SnZnO3 (R32, #155) was studied in SevenNet-l3i5 (machine-learned potential), where its C44 equals 45.06 GPa and its VRH Poisson's ratio equals 0.355.

BaAgSn (P213) was studied in r2SCAN meta-GGA (remark: doubtful: it includes the strain energy of another functional's geometry), where its E_f equals -0.48 eV per atom.

A neutral H interstitial in Cd7S6Se (R3m) (42-atom cell, from the pure elements) was studied in DFT (PBEsol), where its formation energy equals 1.57 eV.

The (100) facet of Cd5STe4 (Imm2, #44) (9.0 Å thick) was studied in HSE06 hybrid DFT, where its electron affinity χ equals 3.67 eV.

The Na_Ta defect in CuAl2-type NiTa2 (I4/mcm, #140) (1 of 16 replaced) was studied in DFT (PBEsol), where its substitution energy equals 3.44 eV.

Within HSE06+D3(BJ), the Mg_Ge defect in GeS2 (P42/nmc, #137) (1 of 8 replaced) is found to have a calculated widest DOS gap near the Fermi level EF of 2.088 eV and a calculated energy gap between occupied and unoccupied states of 0.000 eV. In the lab, undoped GeS2 (amorphous, glass) shows an optical gap of 3.2 eV (approximate).

Within r2SCAN+rVV10, the Na_Se defect (site 2 of 2) in epsilon-InSe (1 of 16 replaced) is found to have a substitution energy of 1.67 eV.

The H_i[0] defect in In4Ir2Y3 (P-6, #174) (27-atom cell, μi = μi(pure element)) was studied in r2SCAN+SOC, where its formation energy equals -0.44 eV.

GaIn2Ag8 (C2/m, #12) was studied in DFT (PBEsol), where its E_f equals -0.05 eV per atom.

Within r2SCAN meta-GGA, MoSc6As2 (P-62m, #189) is found to have a unit-cell parameter a of 7.309 Å and a cell length c of 4.017 Å.

Within DFT (PBEsol), Y substituting for Mg in NiAs-type MgTe (P63/mmc) (1 in 18) (remark: doubtful) is found to have a substitution energy of -0.85 eV.

Within r2SCAN meta-GGA, the V_Pd[0] defect (11-fold site) in ZnPd5Nb (P4/mmm, #123) (28-atom cell, μi = μi(pure element)) is found to have a formation energy of 1.91 eV.